Calculated properties

PtPd5GeSi2 (Amm2, #38), (010)-oriented surface, 11.2 Å film by r²SCAN+SOC (remark: doubtful: it includes the strain energy of another functional's geometry) -> surface energy 1.51 J/m²
Nb3AsP2 (Fdd2, #43), (010)-oriented surface, 3.6 Å film by r2SCAN -> surface energy 2.03 J/m²
Cu2CdSiS2Te2 (Fmm2, #42), (110)-oriented surface, 11.5 Å film by PET-OMat-S (machine-learned potential) -> surface energy 0.29 J/m²
V8Cr (I4/mmm, #139), (101)-oriented surface, 8.4 Å film by LDA (remark: doubtful: it includes the strain energy of another functional's geometry) -> surface energy 3.10 J/m²